Compound & Symmetry & Case & Functional & Remark & Electron effective mass [m_e] \\
\hline
ScNbO$_4$ (scandium orthoniobate) & Cmmm & +2.25% [001]/[100] shear strain & DFT-PBE & - & 0.88 \\
NbVO5 & Cm & -1.6% biaxial strain in the (001) plane & DFT-PBEsol & - & 1.38 \\
CsRbGe$_2$Cl$_6$ & Pm & uniaxial strain ε = +1.6% along [100] & DFT-r2SCAN & - & 1.52 \\
NaAsSe2 & R-3m & - & DFT-PBEsol & - & 0.14 \\
PbSnP$_2$ & R3m & - & PBE+D3(BJ) & - & 0.39 \\
MgZn$_6$O$_7$ & Cm & +0.5% equibiaxial strain in (001) & DFT-PBE & - & 0.16 \\
cubic calcium hafnium oxide & - & - & rSCAN & - & 0.50 \\
ScAlO3 & Cm & -3.6% uniaxial strain along [001], other dimensions held & DFT-PBE & - & 0.83 \\
CsSnBrI2 perovskite & P4/mmm & +1.5% biaxial strain in the (001) plane, other dimensions held & DFT-PBEsol & doubtful: the gap is so narrow that the bands may be inverted & 0.06 \\
CsBiF$_4$ & R-3m & at a pressure of 6 GPa & mBJ & doubtful & 1.26 \\
Pb$_2$ZrTiO$_6$ (lead zirconate titanate 50/50) & Pmm2 & - & DFT-r2SCAN & doubtful & 1.16 \\
TiSiO$_4$ (titanium orthosilicate) & P6$_3$ & in the GeSiO$_4$ lattice & DFT-PBEsol & doubtful & 3.94 \\